{"compound": "free-OH-terminated a-SiO2, reconstructed, then dosed with HF at 5.5 nm⁻²", "system": "recoil ejection of SiF2 from the surface, outward normal recoil of the entire SiF2 group, E = 19.89 eV (2 Si-O bonds to the substrate, Si depth 2.10 Å from the topmost atom), 1.45 nm² lateral cell, 0 K, 1 trajectory, ejected fragment = kicked atoms + ligands carried along − any that split off", "method": "r2SCAN molecular dynamics", "remark": "a learned potential made the glass", "restoring (binding) force on the ejecting fragment at 72.84 fs [eV/Å]": 2.98, "restoring (binding) force on the ejecting fragment at 95.34 fs [eV/Å]": -0.39, "restoring (binding) force on the ejecting fragment at 119.34 fs [eV/Å]": 2.91, "restoring (binding) force on the ejecting fragment at 152.34 fs [eV/Å]": -0.49}
{"compound": "(111)-oriented aluminum with 10.9 × 10¹⁴ bromine atoms/cm² added to its bare surface", "system": "recoil ejection of AlBr2 from the surface, outward normal recoil of the entire AlBr2 group, E = 1.834 eV (2 Al-Br bonds to the substrate, Al depth 2.06 Å from the topmost atom), 0.83 nm² lateral cell, 0 K, 1 trajectory, ejected fragment = kicked atoms + ligands carried along − any that split off", "method": "r2SCAN molecular dynamics", "remark": "may be off, as the trajectory didn't conserve energy well", "restoring (binding) force on the ejecting fragment at 1441.51 fs [eV/Å]": -0.34, "restoring (binding) force on the ejecting fragment at 1558.38 fs [eV/Å]": 0.30}
{"compound": "initially clean m-HfO2(-111) carrying 0.8 added HCl per nm²", "system": "recoil ejection of HfCl from the surface, outward-normal kick to the whole HfCl group incl. shared ligands, 6 Hf-O and 2 Cl-Hf bonds to the surface, Hf 1.82 Å below the highest atom, 1.31 nm² cell, 0 K, one trajectory, 22.91 eV recoil, departing fragment = kicked atoms plus ligands that stayed on them, minus any that broke away", "method": "r2SCAN molecular dynamics", "restoring (binding) force on the ejecting fragment at 11.8 fs [eV/Å]": 6.53, "restoring (binding) force on the ejecting fragment at 23.8 fs [eV/Å]": 6.73, "restoring (binding) force on the ejecting fragment at 37.3 fs [eV/Å]": 6.22, "restoring (binding) force on the ejecting fragment at 52.3 fs [eV/Å]": 5.07, "restoring (binding) force on the ejecting fragment at 68.8 fs [eV/Å]": 6.25, "restoring (binding) force on the ejecting fragment at 88.3 fs [eV/Å]": 3.54}